Calculated properties

transition-state theory on optB88-vdW//r2SCAN+rVV10 gives the reaction [C6H6N]* + MoCl5 → Cl* + [C6H6N]MoCl4 at a full inhibitor layer of aniline (bound by aniline → C6H6N* + H*; 3.6 per nm²), less one molecule per cell, on bare CoSi2(111), ending in a Si-Co-Si trilayer (1.10 nm² cell, gas at 10 Pa) (remark: not checked against measurements; from a constrained structure, not a true saddle; with estimated vibrations) a log10 of the net rate per site in s⁻¹ at 250 °C, ignoring competing reactions of 1.8, a log10 of the net rate per site in s⁻¹ at 400 °C, ignoring competing reactions of 4.1 and a log10 of the net rate per site in s⁻¹ at 550 °C, ignoring competing reactions of 4.0.
transition-state theory on HSE06-D3(BJ)//r2SCAN+rVV10 gives the reaction C4H10O3P* + H* → C4H10 + HO3P* at a full inhibitor layer of butylphosphonic acid (bound by BuPO3H2 + OH* → PC4H10O3* + H2O; 1.4 per nm²) on amorphous WO3 with 4.1 OH per nm² (a model of tungsten's native oxide) (1.46 nm² cell) (remark: r2SCAN+rVV10 missed its lab check on layers' densities and losses; a lower path may exist; one patch of a glass that a learned potential made; other bonds change too; with estimated vibrations) a log10 of the net rate per site in s⁻¹ at 150 °C, ignoring competing reactions of -20.2, a log10 of the net rate per site in s⁻¹ at 250 °C, ignoring competing reactions of -13.8, a log10 of the net rate per site in s⁻¹ at 350 °C, ignoring competing reactions of -9.5 and a log10 of the net rate per site in s⁻¹ at 450 °C, ignoring competing reactions of -6.4.
transition-state theory on optB88-vdW//r2SCAN+rVV10 gives MoCl5 adsorbed on a full inhibitor layer of phenol (bound by phenol → C6H5O* + ½ H2; 5.6 per nm²) on clean TiN (100) facet (1.78 nm² periodic slab, gas held at 10 Pa) (remark: not checked against measurements; its electronic state is in doubt; the adsorbed precursor is ionized, so this holds only at about one per cell; with estimated vibrations) a lg θ_eq for molecular adsorption at 400 °C, with no reactions considered of -4.2.
transition-state theory on r2SCAN+rVV10 gives the reaction HfCl4 → HfCl3* + Cl* at a full inhibitor layer of isopropanol (bound by iPrOH → C3H7O* + ½ H2; 3.4 per nm²), less one molecule per cell, on bare Cu(111) (1.48 nm² cell, gas at 10 Pa) (remark: not checked against measurements; a lower path may exist; the product can fall back, so it assumes a further step that takes 1 s; with estimated vibrations) a log10 of the net rate per site in s⁻¹ at 150 °C, ignoring competing reactions of -1.3, a log10 of the net rate per site in s⁻¹ at 250 °C, ignoring competing reactions of -3.2 and a log10 of the net rate per site in s⁻¹ at 350 °C, ignoring competing reactions of -4.7.
r2SCAN+rVV10 gives the reaction O-H* + Hf(NO3)4 → O-Hf(NO3)3* + HNO3 at a full inhibitor layer of acetylacetone (enol) (bound by Hacac + OH* → C5H7O2* + H2O; 3.3 per nm²) on a-HfO2 slab with 6.7 surface OH per nm² (slab cell with a surface area of 1.19 nm²) (remark: one patch of a glass that a learned potential made; the inhibitors move aside, over an unknown barrier) a shorter forming-or-breaking H-O distance at the TS of 1.10 Å, a longer of the two reacting H-O distances at the TS of 1.36 Å, a reacting Hf-O distance at the transition state, shortest of 3 of 1.97 Å and a d(Hf–O)_TS, longest of 3 reacting pairs of 3.57 Å.
rev-vdW-DF2//r2SCAN+rVV10 predicts that the reaction [C6H6N]* + WF6 → F* + [C6H6N]WF5* at a full inhibitor layer of aniline (bound by aniline → C6H6N* + ½ H2; 2.7 per nm²) on pristine W(110) (slab cell with a surface area of 1.48 nm²) (remark: not checked against measurements; from a constrained structure, not a true saddle; the adsorbed precursor is ionized, so this holds only at about one per cell) has a barrier height measured from the adsorbed state of 1.25 eV.
RPBE//r2SCAN+rVV10 gives tricarbonyl(trimethylenemethane)ruthenium adsorbed on bare W-terminated (0001) WC (slab cell with a surface area of 0.88 nm²) (remark: not checked against measurements; the adsorbed molecule has a nearly broken bond) a non-dissociative adsorption energy (negative if bound) of -3.14 eV.
optB88-vdW//r2SCAN+rVV10 predicts that tetrakis(dimethylamido)hafnium adsorbed on a full inhibitor layer of bis(dimethylamino)dimethylsilane (bound by SiMe2(NMe2)2 + H* → SiC4H12N* + C2H7N; 2.8 per nm²) on wurtzite CoO(0001) with 5.7 bridging OH per nm² (a model of cobalt's native oxide) (1.40 nm² cell) (remark: not checked against measurements; this method nearly closes the oxide's gap) has a non-dissociative adsorption energy (negative if bound) of -0.86 eV.
transition-state theory on optB88-vdW//r2SCAN+rVV10 gives the reaction O-H* + Ru(EtCp)2 → O-Ru(EtCp)* + EtCpH (Ru(EtCp)2 = bis(ethylcyclopentadienyl)ruthenium) at a full inhibitor layer of aniline (bound by aniline + OH* → C6H6N* + H2O; 4.3 per nm²) on a-InGaZnO4 slab with 6.9 surface OH per nm² (1.16 nm² periodic slab, gas held at 10 Pa) (remark: not checked against measurements; a higher saddle may lie on the way; one patch of a glass that a learned potential made; the slab has a lower form; with estimated vibrations) a log10 of the net rate per site in s⁻¹ at 150 °C, ignoring competing reactions of -35.5, a log10 of the net rate per site in s⁻¹ at 250 °C, ignoring competing reactions of -29.0 and a log10 of the net rate per site in s⁻¹ at 350 °C, ignoring competing reactions of -24.6.
optB88-vdW//r2SCAN+rVV10 predicts that the reaction Ru(cymene)(chd) → C16H21Ru* + H* (by C-H scission, and then H2O leaves to the gas, taking the surface's OH with it; Ru(cymene)(chd) = (1,3-cyclohexadiene)(p-cymene)ruthenium) on Cu2O(100) with 5.6 bridging OH/nm² (model of native copper oxide) (slab cell with a surface area of 1.43 nm²) (remark: not checked against measurements) has a ΔE, separated reactants → separated products of -0.66 eV.
transition-state theory on ωB97M-V//r2SCAN+rVV10 gives MoO2Cl2 adsorbed on a full inhibitor layer of (dimethylamino)dimethyl(3,3,3-trifluoropropyl)silane (bound by SiMe2(C2H4CF3)(NMe2) + H* → SiC5H10F3* + C2H7N; 2.1 per nm²) on a-SiO2 slab with 4.1 surface OH per nm² (1.45 nm² periodic slab, gas held at 10 Pa) (remark: not checked against measurements; one patch of a glass that a learned potential made; the slab has a lower form; with estimated vibrations) a lg θ_eq for molecular adsorption at 400 °C, with no reactions considered of -9.3.
rev-vdW-DF2//r2SCAN+rVV10 gives the reaction MoOCl3* + H2 → MoHOCl2* + HCl on amorphous MoO3 with 4.1 OH per nm² (a model of molybdenum's native oxide), carrying the product of MoOCl4 → MoOCl3* + Cl* (slab cell with a surface area of 1.46 nm²) (remark: not checked against measurements; a higher saddle may lie on the way; a lower path may exist; one patch of a glass that a learned potential made; the precursor's own reaction is doubtful) a barrier height measured from the adsorbed state of 1.37 eV and an E_TS relative to the separated reactants of 1.35 eV.
r2SCAN+rVV10 predicts that MoF6 adsorbed on Ge(100)-(2×1), with one H on each dimer atom (1.28 nm² cell) (remark: an electron probably moves on adsorption) has a closest approach of the molecule's F to any surface Ge atom of 3.13 Å and a relative lengthening of the molecule's most elongated Mo-F bond upon adsorption of 4 %.
optB88-vdW//r2SCAN+rVV10 predicts that MoCl5 adsorbed on 4H-SiC(0001), with one H on each top Si atom (0.98 nm² cell) (remark: not checked against measurements; on the hexagonally stacked one of this polytype's two terraces) has a non-dissociative adsorption energy (negative if bound) of -0.49 eV.
rev-vdW-DF2//r2SCAN+rVV10 gives tricarbonyl(2,3-dimethylbutadiene)ruthenium adsorbed on amorphous Si2N2O with 1.7 NH2, 3.4 OH and 3.4 NH per nm² (1.18 nm² cell) (remark: not checked against measurements; one patch of a glass that a learned potential made; the slab has a lower form) a non-dissociative adsorption energy (negative if bound) of -0.69 eV.
transition-state theory on optB88-vdW//r2SCAN+rVV10 gives the reaction Ru(EtCp)2 → C14H17Ru* + H* (by C-H scission; Ru(EtCp)2 = bis(ethylcyclopentadienyl)ruthenium) at a full inhibitor layer of butanethiol (bound by BuSH → C4H9S* + ½ H2; 6.5 per nm²), less one molecule per cell, on clean NiAl (110) facet (0.92 nm² periodic slab, gas held at 10 Pa) (remark: not checked against measurements; a higher saddle may lie on the way; a lower path may exist; the reference layer relaxed to a lower form; with estimated vibrations) an E_a(from adsorbed state, 250 °C) in the Arrhenius rate law of 3.89 eV, a log k (base 10, k in s⁻¹) for the surface reaction from the adsorbed state at 250 °C of -23.5, a log10 of the reverse rate constant in s⁻¹ at 250 °C of 2.8 and a log10 of the reaction probability at 250 °C of -32.8.
RPBE//r2SCAN+rVV10 predicts that the reaction pyridine → C5H4N* + H* (by C-H scission, on the surface's metal atoms) on bare cubic TaN(100), distorted (slab cell with a surface area of 1.54 nm²) (remark: not checked against measurements; a structure isn't fully relaxed; its electronic state is in doubt; the ideal slab's distortion is peculiar to this cell) has an energy change from isolated reactants to adsorbed products, surface annealed of -1.25 eV.
r2SCAN+rVV10 predicts that the reaction Ru(C5H5)(CO)2* + H2 → RuH(C5H5)(CO)2* + H* (with that H on an atom that held the fragment) on β-Si3N4(0001) with 6.0 OH and 6.0 NH per nm², carrying the product of O-H* + RuCpEt(CO)2 → O-Ru(C5H5)(CO)2* + C2H6 (slab cell with a surface area of 1.50 nm²) (remark: the slab has a lower form) has a Bader charge of the reacting O atom at the transition state of -1.56 e and a Bader charge of the reacting Ru atom at the transition state of 0.97 e.
HSE06-D3(BJ)//r2SCAN+rVV10 gives the reaction Ru(cymene)(chd·H)* + H2 → Ru(chd·H)(H2)* + cymene (with the co-reactant's H-H bond parted) on hydroxylated monoclinic ZrO2(-111), with 4.5 bridging OH per nm², carrying the product of O-H* + Ru(cymene)(chd) → O-Ru(cymene)(chd·H)* (slab cell with a surface area of 1.33 nm²) (remark: not checked against measurements) a ΔE, separated reactants → separated products of 1.96 eV.
transition-state theory on r2SCAN+rVV10 (no better than guessing on published processes) gives the initial uptake of methoxo(methyl)bis(methylcyclopentadienyl)hafnium with no inhibitor on Si(100)-(2×1), with one NH2 and one H on each dimer, and every NH2 on the same side of the row versus amorphous SiO2 with 4.1 OH per nm² (partial pressure of the precursor: 10 Pa) (remark: this method missed its lab check on sticking probabilities; first steps on ideal surfaces, not a film's selectivity; one patch of a glass that a learned potential made; the reference surface relaxed to a lower form; the slab has a lower form; this approach missed its lab check on selectivity) a log10 of the nitrided-Si/SiO2 uptake rate ratio at 150 °C of -11.4, a log10 of the nitrided-Si/SiO2 uptake rate ratio at 250 °C of -10.0 and a log10 of the nitrided-Si/SiO2 uptake rate ratio at 350 °C of -8.5.
transition-state theory on rev-vdW-DF2//r2SCAN+rVV10 gives the reaction [C5H14NSi]* + NiCp2 → C5H5* + [C5H14NSi]Ni(C5H5)* (NiCp2 = bis(cyclopentadienyl)nickel) at a full inhibitor layer of (dimethylamino)trimethylsilane (bound by SiMe3(NMe2) → SiC5H14N* + ½ H2; 1.9 per nm²) on pristine Ru(0001) (1.57 nm² periodic slab, gas held at 10 Pa) (remark: not checked against measurements; from a constrained structure, not a true saddle; with estimated vibrations) a log k (base 10, k in s⁻¹) for the surface reaction from the adsorbed state at 250 °C of -20.6.
transition-state theory on r2SCAN+rVV10 predicts that MoO2Cl2 adsorbed on a full inhibitor layer of (dimethylamino)trimethylsilane (bound by SiMe3(NMe2) → SiC3H9* + C2H6N*; 1.1 per nm²) on Mo(110)-(2×1)-O (0.5 ML, threefold hollow sites) (1.82 nm² periodic slab, gas held at 10 Pa) (remark: not checked against measurements; the inhibitors move aside, over an unknown barrier; with estimated vibrations) has a lg θ_eq for molecular adsorption at 400 °C, with no reactions considered of 0.0.
transition-state theory on HSE06-D3(BJ)//r2SCAN+rVV10 gives the reaction Hf(NMe2)4 → Hf(NMe2)3* + NMe2* (Hf(NMe2)4 = tetrakis(dimethylamido)hafnium) at a full inhibitor layer of (dimethylamino)trimethylsilane (bound by SiMe3(NMe2) + H* → SiC3H9* + C2H7N; 2.8 per nm²) on (0001) facet of wurtzite-type ZnO bearing 5.6 bridging hydroxyl (OH) groups per square nanometer (1.44 nm² periodic slab, gas held at 10 Pa) (remark: not checked against measurements; an unconfirmed saddle; in the adsorbed product the ligand only bridges to the surface; the polar slab has an unscreened field; with estimated vibrations) a log10 of the reverse rate constant in s⁻¹ at 250 °C of 2.5.
transition-state theory on rev-vdW-DF2//r2SCAN+rVV10 gives the reaction GeCl4 → GeCl3* + Cl* (opening one of the surface's Si-Ge bonds) on Si0.5Ge0.5(100)-(2×1) with the dangling bond of each dimer atom saturated by one Cl (1.22 nm² periodic slab, gas held at 10 Pa) (remark: this method missed its lab check on sticking probabilities; a lower path may exist; one random arrangement of the alloy) an E_a(from adsorbed state, 250 °C) in the Arrhenius rate law of 2.55 eV, a log k (base 10, k in s⁻¹) for the surface reaction from the adsorbed state at 250 °C of -12.1, a log10 of the reverse rate constant in s⁻¹ at 250 °C of -1.9 and a log₁₀ of the forward reaction rate per surface site (s⁻¹) at 250 °C, back reaction ignored of -22.2.